{"formula": "ZnCu2SiSe3Te", "sg": "Cm, no. 8", "xc": "DFT-r2SCAN", "volume [Å³ per atom]": 22.4}
{"formula": "CaMg2P2O8", "sg": "P-3", "xc": "DFT-r2SCAN", "formation energy [eV per atom]": -2.92}
{"formula": "InNb3", "sg": "P4/mmm, no. 123", "case": "(110) facet, 12.0 Å slab", "xc": "DFT-PBEsol", "work function [eV]": 4.71}
{"formula": "BaYAs", "sg": "I4/mmm", "xc": "DFT-r2SCAN", "lattice constant a [Å]": 4.667, "lattice constant c [Å]": 17.23, "density [g/cm³]": 5.330, "mean distance to the nearest neighbour [Å]": 3.203, "mean distance from As to its 4 nearest neighbours [Å]": 3.061}
{"formula": "NiSi2", "sg": "Fm-3m", "xc": "TM", "density of states within about 0.4 eV of the Fermi level [states/eV per atom]": 0.288}
{"formula": "NbCo2Al3", "sg": "P4/mmm", "case": "(110) surface, 4.0 Å film", "xc": "DFT-r2SCAN", "surface energy [J/m²]": 2.20}
{"formula": "BaCd2", "sg": "Imma", "case": "(110) surface, 6.6 Å film", "xc": "DFT-r2SCAN", "mean distance to the nearest neighbour [Å]": 3.128, "distance between the film's outermost nuclei [Å]": 5.583, "shortest distance between two atoms [Å]": 2.927}
{"formula": "AgNi2Co3", "sg": "P-6m2, no. 187", "xc": "PET-OMat-S (machine-learned potential)", "lowest optical phonon at the zone centre (negative if imaginary) [cm⁻¹]": 50.14}